Computed values

crystal	symmetry	system	theory	remark	result
Al3Mo2V2(0001) surface	R-3m, no. 166	18.4 Å thin film	r2SCAN	-	average DOS within approximately ±0.2 eV of the Fermi level 0.749 states/eV per atom
VHfS2Se2	Pm, no. 6	atomically thin sheet, 2L	vdW-DF2	-	average DOS within approximately ±0.2 eV of the Fermi level 0.415 states/eV per atom; spin polarization around the Fermi energy 82.70 %; highest spin magnetic moment among all atomic sites 1.163 μB
Ni2Co5	-	film, in (001) orientation,, ~11 Å slab cut parallel to the {210} planes of the cubic parent structure	HSE06	doubtful: the run may have ended in a false, metastable or unconverged electronic or spin state	average DOS within approximately ±0.2 eV of the Fermi level 0.222 states/eV per atom; spin polarization around the Fermi energy -8.20 %; highest spin magnetic moment among all atomic sites 2.345 μB
ordered Ti2CS0.5Se0.5(11-20) surface	P-6m2, no. 187	8.0 Å thin film	r2SCAN+D3(BJ)-ATM	-	average DOS within approximately ±0.2 eV of the Fermi level 0.512 states/eV per atom